Calculated properties

According to PBE0-D3(BJ)/SMD//B3LYP-D4 with no outer waters, the aqueous conversion of [Ba(C6H6O7)(H2O)8] (distorted bicapped square antiprismatic, singlet, ligand bound by 1 alcohol OH and 1 carboxyl O, protonated at carboxyl O and coordinated alcohol O) to [Ba(C6H6O7)(H2O)7] (capped square antiprismatic, singlet, ligand bound by 2 carboxyl O, protonated at alcohol O and carboxyl O) (balanced by liquid water; ligand, in any protonation state: citrate) (remark: not checked against measurements) has a standard Gibbs energy change at 25 °C of -24.9 kJ/mol. At the HISS level, Ga on Hf's site near the interface of amorphous HfO2 on amorphous InGaZnO4 (2.0 Å into the amorphous HfO2 from interface 2, at a site bonded to 6 O) (remark: one site in one model; involves a charge at which the stack's own anions bond to each other; not converged with the cell's size; the same calculation in HSE06 missed its lab check) shows an effective correlation energy U (charge 0) of -1.41 eV. According to r2SCAN+rVV10, the band of the bend of OH bonded to two Hf (the highest in wavenumber of 3 such; one mode per cell) at the reacting site after the step O-H* + O-MoO2Cl* → (O)2MoO2* + HCl (earlier: MoO2Cl2 binds at O-H and loses Cl as HCl) on hydroxylated monoclinic HfO2(001), with 7.6 bridging OH per nm² (1.1 nm² cell) (remark: such values missed their lab check in r2SCAN+rVV10; the product may have lower forms) has a harmonic wavenumber of 1238 cm-1 and a harmonic wavenumber with D in place of H of 894 cm-1. According to HISS + one-dimensional multiphonon theory with HSE06 coupling, the Al_Ge–N_Ge pair in Ge (total spin moment of 0 μB in the 0 charge state and 1 μB in the -1 charge state) (remark: one charge is never the lowest (negative U); the carrier changes its orbital on the way; from an extrapolated curve; near or past the s-wave limit, so it only shows fast capture; such values missed their lab check badly, and real capture can be far faster) has a direct multiphonon capture cross-section at 300 K (electron capture at charge 0) of 1.5e-13 cm². According to LAK on r2SCAN geometries, an O atom (bonded to 2 In and 1 Zn; to 2 In and 2 Zn without the defect; 3.86 Å from the defect) at an O vacancy (charge +2; the missing O was bonded to 2 In and 1 Zn; nearest metals In at 2.1 Å, Zn at 2.2 Å, In at 2.3 Å, Zn at 2.6 Å and Zn at 3.2 Å) in a-In-Zn-O (cation ratio In:Zn = 1:2) (remark: such values missed their lab check; a learned potential made the glass) has a quadrupole coupling C_Q of ¹⁷O of 3.88 MHz. At the r2SCAN meta-GGA level, an O atom (bonded to 2 In and 1 Ga; 2.99 Å from the defect) at an O vacancy holding one H (charge +1; as H on metal; the missing O was bonded to 2 Ga and 1 Zn; nearest metals Ga at 1.8 Å, Zn at 1.9 Å, Ga at 2.8 Å, Ga at 3.2 Å and In at 3.5 Å) in a-In–Ga–Zn–O with cation ratio In:Ga:Zn = 10:1:1 (remark: such values missed their lab check; a learned potential made the glass) shows a quadrupole coupling C_Q of ¹⁷O of 4.17 MHz and a field-gradient asymmetry η of 0.62. At the LDA on PBEsol geometries level, Ti45W30N25 in amorphous form (quenched from the melt) (remark: its elements have begun to separate, so it may depend on the cell's size; a learned potential made the glass) shows a density of states at the Fermi level of 0.69 states/(eV atom). At the HSE06 ΔSCF level, a Si atom (bonded to 1 H at 1.79 Å and 4 C at 1.90 to 1.95 Å; bonded to the added H; 5.8 Å into the 4H-SiC from the interface at the Si face (0001) of 4H-SiC) at interstitial H (charge -1; 5.2 Å into the 4H-SiC from the interface at the Si face (0001) of 4H-SiC) in a stack of Al2O3 on 4H-SiC(0001) (remark: atoms' shifts narrowly missed their lab check; one small model of the interface; the frozen core made Si's shifts 12% too large in test molecules) shows a core-level Si 2p binding-energy shift (relative to the same atom without the defect) of -0.52 eV. At the r2SCAN+rVV10//rev-vdW-DF2 level, the step in which adsorbed Pt(CH2CHCH2) and adsorbed O react to give adsorbed Pt(CH2CHCH) and adsorbed OH on Pt(111) (remark: this method puts whole depositions too far uphill) shows a reaction energy (each species adsorbed separately) of 0.25 eV. At the r2SCAN meta-GGA level, a Ga atom (bonded to 4 O; 3.12 Å from the defect) at interstitial H (charge -1; as H on metal; nearest metals Zn at 1.7 Å, Ga at 1.7 Å, Zn at 2.8 Å, Ga at 3.1 Å and Ga at 3.1 Å) in amorphous Ga-Zn oxide (Ga:Zn = 5:1) (remark: not checked against measurements; a learned potential made the glass; usually not the lowest form at this charge; without the cell's charged background, about 0.2 eV higher per unit of positive charge; with the core hole its sign may differ) shows an initial-state Ga 1s binding-energy shift (relative to its element's mean in the defect-free film) of -0.28 eV and an initial-state Ga 1s binding-energy shift (relative to the same atom without the defect) of 0.04 eV. According to r2SCAN on HSE06 geometries, the Cl_O–Va_O pair in monoclinic ZrO2 in P21/c (charge 0, spin 1/2, on the O site with 3 Zr at a mean 2.09 Å and the O site with 3 Zr at a mean 2.09 Å, about C1 symmetry, nucleus: Zr with 6 O at 2.03 to 2.32 Å and 1 Cl at 2.47 Å, 4.59 Å from the atom with the most spin) has a net spin on the atom (in its Voronoi cell) of 0.008 electrons. At the ωB97M-V/SMD//B3LYP-D4 level, the aqueous reaction S(O)2(OH)(OOH) + H16O2Si10 (SMILES O[Si]1(O)[SiH]2[SiH2][SiH]3[SiH2][SiH]([SiH2]2)[SiH2][SiH]1[SiH2]3) → H2SO4 + H16O3Si10 (SMILES O[Si]1(O)O[SiH]2[SiH2][SiH]3[SiH2][SiH]([SiH2]2)[SiH2][SiH]1[SiH2]3) (1 M undissociated species in pure water, implicit solvent only) (remark: checked against only a few measurements) shows a Gibbs energy of reaction at 25 °C of -537.4 kJ/mol and an electronic energy of reaction of -542.5 kJ/mol.